Q: What does HSE06 ΔSCF on r²SCAN+rVV10 geometries give for a surface O atom (bonded to H and 2 Ta, and to Zr of the adsorbate; donating an H bond to N; 1.7 Å below the adsorbate-free surface's top heavy atom) beside the adsorbed product of the step O-H* + Zr(NMe2)4 → O-Zr(NMe2)3* + HNMe2 on a-Ta2O5 with OH coverage of 4.7 nm⁻² (adsorption density 0.79 nm⁻²) (remark: its lab check passed, but had no case like this; one small patch, and a learned potential made the glass; the surface is metastable, as it has a lower form; the product may have lower forms)?
A: The O 1s BE (vs. E_vac of the adsorbate-free surface, one-point calibration to experiment) is 536.74 eV and the O 1s core-level shift with respect to the substrate line is 1.42 eV.

Q: What does PBEsol ΔSCF on r²SCAN+rVV10 geometries give for an O atom (in C8H19O3Ti; bonded to C and Ti; one of 2 alike) of the adsorbed product of the step O-Ti(OtBu)3* + H2O → O-Ti(OH)(OtBu)2* + tBuOH (earlier: Ti(OtBu)4 binds at O-H and loses OtBu as tBuOH) on hydroxylated anatase TiO2(001) surface (4.7 terminal OH/nm²) (adsorption density 0.78 nm⁻²) (remark: its lab check passed, but had no case like this; the real surface's full reconstruction is left out; the product may have lower forms)?
A: The O 1s BE (vs. E_vac of the adsorbate-free surface, one-point calibration to experiment) is 536.64 eV and the O 1s core-level shift with respect to the substrate line is 0.96 eV.